Calculated properties

At the rVV10 level, monoclinic C3IN [P2_1/m] shows a calculated minimum direct band gap of 2.888 eV.

According to HSE, cubic LiZrIrPb [F-43m] has a calculated minimum direct band gap of 2.395 eV and a harmonic average of the effective mass of holes over crystal directions of 0.570 m₀.

At the evGW@r2SCAN level, rhombohedral NaH3N3C3O3Cl [R3m] (ε_biax = -1.5% in the (0001) plane) shows a calculated minimum direct band gap of 9.552 eV.

According to HSE, Lu4N2O3 [C2/m] (on the lattice of La4N2O3) has a calculated minimum direct band gap of 2.727 eV.

At the HSE level, rhombohedral TlSiP [R3m] (constrained to the AlSiP lattice) (remark: doubtful: a control may not isolate what it is meant to, or may not be quite as described) shows a calculated minimum direct band gap of 0.895 eV.

According to GW (G0W0 from r2SCAN), 2H-YCuO2 has a calculated minimum direct band gap of 3.728 eV.

According to evGW0@r2SCAN, monoclinic SrCaAl2Si2O8F2 [C2] has a calculated minimum direct band gap of 8.389 eV.

At the HSE level, trigonal InGa5As6 [P3m1] shows a calculated minimum direct band gap of 0.837 eV and a harmonic average of the effective mass of holes over crystal directions of 0.162 m₀.